Calculated properties

[LAK on r2SCAN geometries] non-crystalline Ga-Zn oxide of metal composition Ga:Zn = 1:5, O atom (bonded to 5 Zn at 1.98 to 2.20 Å), defect-free, quenched sample 7 (remark: such values missed their lab check; a learned potential made the glass): ¹⁷O QCC (C_Q) = 2.15 MHz
[r2SCAN meta-GGA] non-crystalline In-Zn oxide of metal composition In:Zn = 1:5, Zn atom (bonded to 4 O; 2.69 Å from the defect) at an O vacancy holding two H (charge 0; as two H on metals; the missing O was bonded to 2 In and 2 Zn; nearest metals Zn at 1.9 Å, In at 2.2 Å, In at 2.5 Å, Zn at 2.7 Å and Zn at 3.6 Å) (remark: such values missed their lab check; a learned potential made the glass; the sign means little, as η is near 1): QCC C_Q for Zn-67 = -25.4 MHz, electric field gradient asymmetry parameter = 0.99
[r2SCAN with semicore states] amorphous In-Ga-Zn-O (In:Ga:Zn = 1:2:1), Ga atom (bonded to 4 O at 1.86 to 1.88 Å), defect-free, quenched sample 7 (remark: such values missed their lab check; a learned potential made the glass): gallium-71 quadrupolar coupling C_Q = 14.5 MHz
[transition-state theory on r2SCAN+rVV10] otherwise clean Si0.5Ge0.5(001)-(2×1) coherently strained to Si (−2.0% strain), reaction SnH2* → SnH* + H* (decomposition of an adsorbed fragment; the group's H moves to a surface Ge atom that is bonded to its site) bridging neighbouring atoms of two dimers in one row (Si and Si), 2.36 nm² cell (remark: this method missed its lab check on barriers; a state with two lone dangling bonds may have a lower, spin-polarized form; one random arrangement of the alloy): base-10 logarithm of the barrier-crossing rate constant in s⁻¹ at 400 °C = 8.8, base-10 logarithm of the barrier-crossing rate constant in s⁻¹ at 600 °C = 9.7, base-10 logarithm of the barrier-crossing rate constant in s⁻¹ at 800 °C = 10.3, base-10 logarithm of the barrier-crossing rate constant in s⁻¹ at 1000 °C = 10.7
[HSE06-D3(BJ)//r2SCAN+rVV10] otherwise bare InN(11-20), reaction CH3* + H* → CH4(g) (recombinative desorption) at two bonded surface atoms (In-CH3 and N-H), 1.40 nm² cell (remark: not checked against measurements; the surface rearranged as it relaxed): ΔE to the non-interacting products (reaction energy) = 1.16 eV, reaction energy ΔE before by-product desorption, products adsorbed = 0.84 eV, energy cost of desorbing the gaseous product from the surface = 0.32 eV
[r2SCAN on r2SCAN+rVV10 geometries] GaAs(110), with one OH on each top Ga and one H on each top As, F atom (in F5W; bonded to W; F-W 1.87 Å) of the adsorbed product of the step O-H* + WF6 → O-WF5* + HF, coverage 0.74 per nm² (remark: the surface is metastable, as it has a lower form; the product may have lower forms): F Bader charge (ground state) = -0.62 e
[rev-vdW-DF2] AlH(CH3)2(ad) → Al(CH3)2(ad) + H(ad) on Al/Co-terminated CoAl(110) precovered with CO at 6.6 × 10¹⁴ cm⁻², 0.91 nm² cell (remark: this method missed its lab check on clean surfaces' barriers; only an estimate, as no saddle converged): forward barrier E_a,fwd, referenced to the adsorbed reactant = 0.16 eV, transition-state energy relative to the separately adsorbed products = 0.53 eV, E_TS − E(gas-phase reactant) = -1.81 eV, ΔE_TS relative to the clean surface (gas-phase reference for both) = 0.72 eV
[binary-encounter-Bethe (BEB) theory on G0W0 levels//ωB97X-D3(BJ)] gaseous Pt(PF3), name: (trifluorophosphine)platinum (remark: not checked against measurements): peak value of the total electron ionisation cross-section Q_ion = 13.7 Å², electron energy at the ionization cross section maximum = 86 eV
[PBEsol ΔSCF on r2SCAN+rVV10 geometries] bare InAs(110) surface, surface As atom (bonded to H and 3 In; 0.4 Å below the adsorbate-free surface's top heavy atom) beside the adsorbed product of the step NH3 → NH2* + H* (NH3 dissociates at a bond to H), coverage 0.64 per nm² (remark: its lab check passed, but had no case like this; the product may have lower forms): ΔBE(As 3d5/2) vs. the substrate peak = 0.51 eV
[HSE06 hybrid DFT] SiO2/4H-SiC(11-20) structure after nitridation, Si atom (bonded to 1 H at 1.79 Å and 3 C at 1.83 to 1.86 Å; bonded to the added H; 3.9 Å into the 4H-SiC from the interface) at interstitial H (charge +1; 3.3 Å into the 4H-SiC from the interface) in a stack (remark: one small model of the interface): ground-state intrinsic atomic orbital charge q_IAO of Si = 1.11 e
[r2SCAN meta-GGA] non-crystalline In-Zn oxide of metal composition In:Zn = 5:1, In atom (bonded to 6 O; 3.32 Å from the defect) at interstitial H (charge -1; as H on metal; nearest metals Zn at 1.7 Å, In at 2.0 Å, Zn at 2.5 Å, Zn at 3.2 Å and In at 3.3 Å) (remark: not checked against measurements; a learned potential made the glass; usually not the lowest form at this charge; without the cell's charged background, about 0.2 eV higher per unit of positive charge; with the core hole its sign may differ): In 1s binding energy shift without final-state effects, relative to the In average in the defect-free film = -0.74 eV, initial-state contribution to the In 1s binding energy shift, referenced to the same atom with no defect present = -0.01 eV
[HSE06 hybrid DFT] ordered GeSe0.25S0.75 (space group P-1), tantalum-on-germanium substitution, an ordered alloy, on the 2i site with 3 S neighbours at a mean 2.44 Å (remark: spin-orbit coupling matters here, and is left out; less sure for a partly filled d or f shell; a charge may not be stable): (+3/+2) thermodynamic transition level above the valence band edge = 0.10 eV, (+3/+2) thermodynamic transition level below the conduction band edge = 1.54 eV, (−1/−2) thermodynamic transition level above the valence band edge = 1.51 eV, (−1/−2) thermodynamic transition level below the conduction band edge = 0.13 eV
[rev-vdW-DF2] amorphous Si3N4 slab bearing 4.3 NH2 and 4.3 NH per square nanometer of surface, band of the symmetric N-H stretch of hydrogen-bonded NH2 bonded to Si (mixed with the antisymmetric N-H stretch of weakly hydrogen-bonded NH2 bonded to Si; one mode per cell) at the reacting site before the step N-H* + SiMe3(NMe2) → N-SiMe3* + HNMe2, 1.2 nm² cell (remark: not checked against measurements; one small patch, and a learned potential made the glass): integrated IR absorption intensity per cell, polarised along the surface normal = 0.6 km/mol
[RPBE on r2SCAN geometries] Nb2N (space group P-31m), Zn migration by the vacancy mechanism, on Nb's site, paired with a vacancy of Nb, rich limits set by the pure elements or spontaneous vacancies, ignoring other compounds (remark: the same calculation in r2SCAN missed its lab check; diffusion in real samples may be far faster): diffusion activation energy at the equilibrium vacancy concentration under Nb-rich conditions = 5.43 eV, diffusion activation energy at the equilibrium vacancy concentration under N-rich conditions = 4.21 eV
[r2SCAN+rVV10] benzene adsorbed on bare monoclinic HfO2(-111), coverage 0.76 per nm², intact: shortest interfacial C-Hf bond, adsorbate C to substrate Hf = 3.01 Å
[DFT (PBEsol)] amorphous InGaZnO4 with a surface OH density of 6.9 nm⁻², band of the O-H stretch of OH bonded to two Zn (one mode per cell) at the reacting site before the step O-H* + HfCl4 → O-HfCl3* + HCl, 1.2 nm² cell (remark: not checked against measurements; one small patch, and a learned potential made the glass): integrated IR absorption intensity per cell, polarised along the surface normal = 15 km/mol